Task: estimate the r2SCAN result for an O atom (bonded to 1 In, 1 Ga and 1 Zn; 3.82 Å from the defect) at interstitial H (charge +1; as a hydroxyl; nearest metals Zn at 2.3 Å, Zn at 2.6 Å, Zn at 2.6 Å, In at 2.7 Å and In at 2.8 Å) in amorphous phase of In-Ga-Zn-O with 1:1:2 cation stoichiometry (remark: such values missed their lab check; a learned potential made the glass).
Answer: quadrupole coupling C_Q of ¹⁷O 5.77 MHz and field-gradient asymmetry η 0.28

Q: What does HSE06 on r2SCAN geometries give for an O atom (bonded to 2 In and 2 Zn at 1.97 to 2.19 Å) in non-crystalline InGaZnO<sub>4</sub> formed by cooling at 270 kelvin per picosecond (defect-free, quenched sample 5) (remark: such values missed their lab check; a learned potential made the glass)?
A: The quadrupole coupling C_Q of ¹⁷O is -1.99 MHz.

Task: estimate the LAK on r2SCAN geometries result for an O atom (bonded to 4 Zn; 2.94 Å from the defect) at interstitial H (charge -1; as a hydroxyl; nearest metals Ga at 2.4 Å, Zn at 2.5 Å, Zn at 2.6 Å, Ga at 2.8 Å and Ga at 3.0 Å) in amorphous In-Ga-Zn oxide (In:Ga:Zn = 1:1:4) (remark: such values missed their lab check; a learned potential made the glass; it may ionize in a larger cell; metals trap two of the electrons, and in HSE06 such forms are almost never as stable as charge +1).
Answer: quadrupole coupling C_Q of ¹⁷O -2.44 MHz

Task: estimate the LAK on r2SCAN geometries result for an O atom (bonded to 2 Ga and 1 Zn at 1.81 to 1.99 Å) in amorphous In-Ga-Zn oxide (In:Ga:Zn = 1:3:2) (defect-free, quenched sample 5) (remark: such values missed their lab check; a learned potential made the glass).
Answer: quadrupole coupling C_Q of ¹⁷O 4.93 MHz